Calculations on the B-O interstitial pair in hexagonal Ru (space group P6_3/mmc) (96-atom host supercell) with RPBE on rescaled r2SCAN geometries (remark: not checked against measurements; may not be converged with the cell's size) yield a maximum binding energy among the configurations examined (attraction positive) of 0.051 eV.